Calculated properties

We ran r2SCAN meta-GGA on an O atom (of a hydroxyl; neighbours Zn at 1.97 Å (which has 6 O), Ga at 2.17 Å (5 O), In at 2.22 Å (5 O); H at 1.000 Å; 1.0 Å from the defect) at interstitial H (charge -1; as a hydroxyl; nearest metals Zn at 2.5 Å, Zn at 2.5 Å, Zn at 2.6 Å, Ga at 2.7 Å and In at 2.8 Å) in amorphous mixed oxide of indium, gallium and zinc in the atomic proportions 1:1:2 (remark: not checked against measurements; a learned potential made the glass; metals trap two of the electrons, and in HSE06 such forms are almost never as stable as charge +1; includes a lasting rearrangement of the glass; without the cell's charged background, about 0.2 eV higher per unit of positive charge; with the core hole its sign may differ) and found that its initial-state ΔBE(O 1s) vs. the O mean in the defect-free film is -0.27 eV and its O 1s binding energy shift without final-state effects, relative to the same atom in the absence of the defect is 0.14 eV. We ran DD-r²SCAN on Co at an interstitial site in corundum (Al$_{2}$O$_{3}$) (spin-polarized, total moment 3 μB at charge state +2 and 2 μB at charge state +1) (remark: such values missed their lab check) and found that its PL band width W(0 K) for electron capture by the +2 state is 0.79 eV and its emission linewidth at 0 K for hole capture by the +1 charge state is 0.80 eV.